## reaction Ru(CH2CHCH2)2(cod)* + O* → Ru(CH2CHCH2)(cod)* + CH2CHCH2O* on Ru(0001), cod: 1,5-cyclooctadiene
rev-vdW-DF2 results
remark: this method missed its lab check; only an estimate, as no saddle converged
activation energy E$_{a}$ (reference: reactants adsorbed separately): 1.43 eV

## reaction SiCH₃* + H* → CH₄* + Si* on Si-terminated tetragonal WSi₂(112)
RPBE//rev-vdW-DF2 results
activation energy E$_{a}$ (reference: reactants adsorbed separately): 2.24 eV

## surface reaction Si$_{2}$H$_{6}$* + Cl* → SiH$_{3}$SiH$_{2}$* + HCl* on the Si-terminated TaSi$_{2}$(10-12) surface
optB88-vdW//rev-vdW-DF2 results
remark: the same calculation in rev-vdW-DF2 missed its lab check; an adsorbate has partly split; a lower path, on which other bonds change too, may exist
activation energy E$_{a}$ (reference: reactants adsorbed separately): 2.03 eV

## surface reaction MoOCl$_{4}$* + H* → MoOCl$_{3}$* + HCl* on the Si-terminated Mo$_{5}$Si$_{3}$(110) surface
RPBE//rev-vdW-DF2 results
activation energy E$_{a}$ (reference: reactants adsorbed separately): 1.98 eV

## surface reaction N$_{2}$H$_{4}$(ads) + Br(ads) → NH$_{2}$NH(ads) + HBr(ads) on N-terminated ε-TaN(10-11)
rev-vdW-DF2 results
remark: this method missed its lab check
activation energy E$_{a}$ (reference: reactants adsorbed separately): 1.92 eV

## conversion of adsorbed MoOCl$_{4}$ and adsorbed silicon into adsorbed MoOCl$_{3}$ and adsorbed SiCl on Mo(321)
optB88-vdW//rev-vdW-DF2 results
remark: the same calculation in rev-vdW-DF2 missed its lab check; close to its periodic image, so may depend on the cell's size; only an estimate, as no saddle converged; further bonds break past the saddle
activation energy E$_{a}$ (reference: reactants adsorbed separately): 0.28 eV

## reaction Rh(EtCp)(CO)2* + O* → Rh(CO)2* + cyclo[C(CH2CH3)(O)CHCHCHCH]* on Rh(111)
RPBE//rev-vdW-DF2 results
remark: the saddle is only one stage's, and another may be higher; DFT didn't follow the whole path
activation energy E$_{a}$ (reference: reactants adsorbed separately): 2.42 eV

## Si$_{3}$H$_{8}$(a) + Cl(a) → SiH$_{3}$SiH$_{2}$SiH$_{2}$(a) + HCl(a) step at the silicon-terminated (011) plane of IrSi (indexed with b < a < c)
rev-vdW-DF2 results
remark: this method missed its lab check; only an estimate, as no saddle converged; further bonds break past the saddle
activation energy E$_{a}$ (reference: reactants adsorbed separately): 0.33 eV